* HfO2 (Pca21), C on O's site next to La on Hf's site, charge 0, spin 1/2, on the O site with 4 Hf at a mean 2.18 Å, about C1 symmetry, nucleus: Hf with 6 O at 2.05 to 2.17 Å and 1 C at 2.57 Å, 2.57 Å from the atom with the most spin: r²SCAN on HSE06 geometries (remark: the electron may be partly the host's own; the isotropic part lacks core polarization) isotropic hyperfine coupling constant of ¹⁷⁷Hf 51.5 MHz, ¹⁷⁷Hf anisotropic hyperfine parameter b (A∥ = a + 2b) 7.61 MHz